{"formula": "α-cristobalite SiO2(101) with 4.9 single silanols per nm²", "case": "band of the umbrella of CH3 bonded to C (one mode per cell) at the reacting site after the step O-H* + Hf(MeCp)2Me(OMe) → O-Hf(MeCp)Me(OMe)* + MeCpH, 1.6 nm² cell", "xc": "rev-vdW-DF2", "remark": "not checked against measurements; the product may have lower forms", "infrared intensity (per cell, field normal to the surface) [km/mol]": 0.2}
{"formula": "clean Si(001)-2×1", "case": "band of the scissor of AsH2 bonded to Si (one mode per cell) at the reacting site after the step AsH3(g) → AsH2* + H* (at the two atoms of one dimer (bare Si and bare Sn)), 2.4 nm² cell", "xc": "DFT-PBEsol", "remark": "not checked against measurements; the product may have lower forms", "infrared intensity (per cell, field normal to the surface) [km/mol]": 0.1}
{"formula": "adsorbate-free Mo(110)", "case": "band of the bend of CH bonded to two C and Co (mixed with the C-C stretch of CH bonded to two C and Co; the highest in wavenumber of 6 such; 2 modes per cell) at the reacting site after the step CoCp(CO)2 → Co(C5H5)(CO)* + CO*, cell area 1.1 nm²", "xc": "DFT-PBEsol", "remark": "not checked against measurements; the product may have lower forms", "infrared intensity (per cell, field normal to the surface) [km/mol]": 0.8}
{"formula": "InGaZnO4 (amorphous, surface OH: 6.9 nm⁻²)", "case": "band of the bend of OH bonded to In and Zn (mixed with the Ga-O stretch of O bonded to Ga and Si; the lower in wavenumber of 2 such; one mode per cell) at the reacting site after the step O-H* + O-SiH2(NEt2)* → (O)2SiH2* + HNEt2 (earlier: SiH2(NEt2)2 binds at O-H and loses NEt2 as HNEt2), cell area 1.2 nm²", "xc": "DFT-PBEsol", "remark": "not checked against measurements; one small patch, and a learned potential made the glass; the product may have lower forms; less sure, as it couples to atoms that were held", "infrared intensity (per cell, field normal to the surface) [km/mol]": 18}
{"formula": "hydroxylated (001) surface of monoclinic HfO2 with 7.6 bridging OH groups per nm²", "case": "band of the bend of OH bonded to two Hf (mixed with the antisymmetric Hf-O stretch of OH bonded to two Hf; the 5th highest in wavenumber of 5 such; one mode per cell) at the reacting site before the step O-H* + HfCl4 → O-HfCl3* + HCl, cell area 1.1 nm²", "xc": "r2SCAN+rVV10", "remark": "not checked against measurements; less sure, as it couples to atoms that were held", "infrared intensity (per cell, field normal to the surface) [km/mol]": 0.2}
{"formula": "β-Si3N4(0001) with 6.0 OH and 6.0 NH per nm²", "case": "band of the bend of NH bonded to two Si (mixed with the torsion of OH bonded to Si; the lower in wavenumber of 2 such; one mode per cell) at the reacting site before the step O-H* + SiMe3(NMe2) → O-SiMe3* + HNMe2, 1.5 nm² cell", "xc": "DFT-PBEsol", "remark": "not checked against measurements; rough, from few k-points", "infrared intensity (per cell, summed over both in-plane directions) [km/mol]": 38}
{"formula": "Ge(100)-(2×1):H with one H bonded to each Ge of every dimer", "case": "band of the antisymmetric C-H stretch of CH3 bonded to C (2 modes per cell) at the reacting site after the step Ge-H* + Hf(NEtMe)4 → Ge-NEtMe* + HfH(NEtMe)3, cell area 1.3 nm²", "xc": "r2SCAN+rVV10", "remark": "not checked against measurements; the product may have lower forms", "infrared intensity (per cell, field normal to the surface) [km/mol]": 8.6}
{"formula": "hydroxylated (001) surface of monoclinic ZrO2 with 7.5 bridging OH groups per nm²", "case": "band of the skeletal bend at Mo bonded to Cl and five O (mixed with the antisymmetric Zr-O stretch of O bonded to Mo and two Zr; one mode per cell) at the reacting site after the step O-H* + MoO2Cl2 → O-MoO2Cl* + HCl, cell area 1.1 nm²", "xc": "r2SCAN+rVV10", "remark": "not checked against measurements; the product may have lower forms; less sure, as it couples to atoms that were held", "infrared intensity (per cell, field normal to the surface) [km/mol]": 11}
{"formula": "adsorbate-free Ru(0001)", "case": "band of the in-plane vibration of H bonded to three Ru (the higher in wavenumber of 2 such; one mode per cell) at the reacting site after the step EtSH → SEt* + H* (EtSH dissociates at a bond to H), cell area 1.0 nm²", "xc": "r2SCAN+rVV10", "remark": "not checked against measurements; the product may have lower forms", "infrared intensity (per cell, field normal to the surface) [km/mol]": 0.6}
{"formula": "bare Ir(111)", "case": "band of the twist of NH2 bonded to two Ir (the lower in wavenumber of 2 such; one mode per cell) at the reacting site after the step N2H4 → NH2* + NH2* (N2H4 dissociates at its N-N bond), 1.0 nm² cell", "xc": "rev-vdW-DF2", "remark": "not checked against measurements; the product may have lower forms", "infrared intensity (per cell, field normal to the surface) [km/mol]": 0.0}